DFT results

With r2SCAN, we obtain for the (100) surface of Mg4ZnIn5 (P-1) (10.1 Å film) a nearest-neighbor distance averaged over all atoms of 3.016 angstrom, a slab thickness between the outermost nuclei of 9.210 angstrom and a minimum atomic pair distance r_min of 2.969 angstrom. With HSE06, we obtain for AgLiSO4(100) (I-4) (7.6 Å slab) a nearest-neighbor distance averaged over all atoms of 1.649 angstrom, a slab thickness between the outermost nuclei of 7.136 angstrom and a minimum atomic pair distance r_min of 1.454 angstrom. Calculations on the (010) surface of BaGaSnSb3 (P21/m) (6.7 Å film) with PBEsol yield a nearest-neighbor distance averaged over all atoms of 2.864 angstrom, a slab thickness between the outermost nuclei of 6.614 angstrom and a minimum atomic pair distance r_min of 2.603 angstrom. With r2SCAN, we obtain for Al2IrSc(001) (Cmcm) (3.5 Å slab) a nearest-neighbor distance averaged over all atoms of 2.511 angstrom, a slab thickness between the outermost nuclei of 2.543 angstrom and a minimum atomic pair distance r_min of 2.483 angstrom. With r2SCAN, we obtain for Ga3PdIr2(101) (P4/mmm) (11.2 Å slab) a nearest-neighbor distance averaged over all atoms of 2.544 angstrom, a slab thickness between the outermost nuclei of 10.00 angstrom and a minimum atomic pair distance r_min of 2.460 angstrom. Calculations on InFrO2(110) (I-42d) (6.7 Å slab) with HSE06 yield a nearest-neighbor distance averaged over all atoms of 2.240 angstrom, a slab thickness between the outermost nuclei of 5.737 angstrom and a minimum atomic pair distance r_min of 1.932 angstrom. Calculations on CuLa3(100) (Imm2) (3.6 Å slab) with r2SCAN yield a nearest-neighbor distance averaged over all atoms of 2.950 angstrom, a slab thickness between the outermost nuclei of 1.883 angstrom and a minimum atomic pair distance r_min of 2.882 angstrom. Calculations on Ti2HfC2N(11-20) (P3m1) (6.2 Å slab) with r2SCAN yield a nearest-neighbor distance averaged over all atoms of 2.026 angstrom, a slab thickness between the outermost nuclei of 4.697 angstrom and a minimum atomic pair distance r_min of 1.965 angstrom. With PBEsol, we obtain for ULi2N2(11-20) (P-3m1) (8.6 Å slab) a nearest-neighbor distance averaged over all atoms of 2.072 angstrom, a slab thickness between the outermost nuclei of 7.058 angstrom and a minimum atomic pair distance r_min of 1.980 angstrom. Calculations on Ti2PBi(11-20) (P6_3/mmc) (3.6 Å slab) with r2SCAN yield a nearest-neighbor distance averaged over all atoms of 2.494 angstrom, a slab thickness between the outermost nuclei of 3.211 angstrom and a minimum atomic pair distance r_min of 2.386 angstrom. Calculations on Ag2PdY3(110) (P4/mmm) (7.5 Å slab) with r2SCAN yield a nearest-neighbor distance averaged over all atoms of 2.984 angstrom, a slab thickness between the outermost nuclei of 5.153 angstrom and a minimum atomic pair distance r_min of 2.819 angstrom. Calculations on KAs(001) (P2_12_12_1) (5.8 Å slab) with HSE06 yield a nearest-neighbor distance averaged over all atoms of 2.858 angstrom, a slab thickness between the outermost nuclei of 4.669 angstrom and a minimum atomic pair distance r_min of 2.489 angstrom.